First-principles data

vdW-DF-cx run on Pb4SnS2Se3 in R3m finished: calculated band gap = 0.24 eV
DFT (PBEsol) run on RuAgPtNiAl4 in Pmmm finished: ΔHf = -0.62 eV atom⁻¹
MACE-MPA-0 (machine-learned potential) run on BaCa3Au6Cu2 in R3m finished: ΔHf = -0.47 eV atom⁻¹
hybrid DFT (HSE06) run on Pb2LaTaO6 in R-3 finished: second-order elastic constant C33 = 144.5 GPa, second-order elastic constant C44 = 51.90 GPa, Poisson's ratio (Hill) = 0.316, longitudinal wave velocity of the polycrystalline aggregate = 4.099 km s⁻¹, transverse elastic wave velocity in the polycrystal = 2.126 km s⁻¹, Debye temperature from elastic constants = 283.8 K
DFT (r2SCAN) run on MgCd2Zn2O5 in Cm finished: volume = 13.5 Å3/atom
PBEsol+DMFT run on KCrSe2 in R-3m finished: largest persistent d-electron local moment in the paramagnet = 3.216 μB, maximum instantaneous local moment of a d shell = 3.415 μB
DFT (PBEsol) run on Mo4Cr3WMn4Ga4 in P-43m finished: ρ_calc = 9.688 g/cm^3, mean distance to the closest neighbouring atom = 2.548 Å, cell length a = 5.939 Å, mean distance between the gallium site and the 14 closest atoms = 2.742 Å
PET-OMat-S (machine-learned potential) run on Ba4CuAuSb2 in P4/mmm finished: second-order elastic constant C44 = 11.59 GPa, Poisson's ratio (Hill) = 0.286, longitudinal wave velocity of the polycrystalline aggregate = 2.818 km s⁻¹, transverse elastic wave velocity in the polycrystal = 1.542 km s⁻¹, Debye temperature from elastic constants = 155.2 K
DD-r2SCANH run on KRuF6 in R-3 finished: calculated band gap = 6.92 eV
DFT-LDA run on Mg4Au3In in P4/mmm (remark: doubtful: it includes the strain energy of another functional's geometry) finished: ΔHf = -0.49 eV atom⁻¹
DFT (PBEsol) run on CdSnSTe in R3m finished: ΔHf = -0.36 eV atom⁻¹
PET-OMAD-S (machine-learned potential) run on ScRhPtSn in I-4m2 finished: volume = 16.6 Å3/atom
EAM (force field) run on Co2NiAg3 in P3m1, -1% (0001) biaxial strain finished: volume = 14.2 Å3/atom
DFT (r2SCAN) run on ZrPtAl in P-62m, uniaxially strained by -3% along [1-100], zero transverse strain finished: mean distance to the closest neighbouring atom = 2.640 Å, shortest Al–neighbor distance in the first coordination shell = 2.558 Å, longest center-to-vertex distance in the Al coordination polyhedron = 3.166 Å
DFT (PBEsol) run on TlCaSbCl6 in P312, using the CsCaSbCl6 cell parameters finished: direction-averaged hole mass mh (harmonic mean) = 1.931 m_0
EAM (force field) run on TiTaNiAl5 in P2 (remark: doubtful: it relaxed to a cell whose proportions differ from the given one's by over 8%) finished: volume = 16.1 Å3/atom
PET-OMat-S (machine-learned potential) run on CoAl4Cu3 in P3m1 finished: GH = 43.99 GPa, Hill-averaged Young's modulus = 117.0 GPa, second-order elastic constant C11 = 166.4 GPa, second-order elastic constant C12 = 92.75 GPa, second-order elastic constant C13 = 71.78 GPa, second-order elastic constant C33 = 233.8 GPa
MACE-MPA-0 (machine-learned potential) run on Hf2FeCo in P4/mmm (remark: without LO-TO splitting) finished: highest phonon wavenumber at q = 0 (without LO–TO splitting) = 195 cm⁻¹
r2SCAN+rVV10 run on Be2BO3H in R-3c, -3% (0001) biaxial strain finished: average electron effective mass = 1.23 m_0
r2SCAN+D3(BJ) run on KInI3 in R3 finished: average electron effective mass = 0.45 m_0
PET-OMat-S (machine-learned potential) run on W2PtCo2Si4 in P3m1 finished: ΔHf = -0.10 eV atom⁻¹
DFT (PBEsol) run on Na2SnBrI3 in I4mm, external pressure of 1.5 GPa finished: average electron effective mass = 0.10 m_0
SOGGA run on TaCu5 in C2/m finished: ΔHf = 0.10 eV atom⁻¹
rev-vdW-DF2 run on AlGaPbBr6 in R3, uniaxially strained by +1% along [11-20], zero transverse strain finished: calculated band gap = 2.56 eV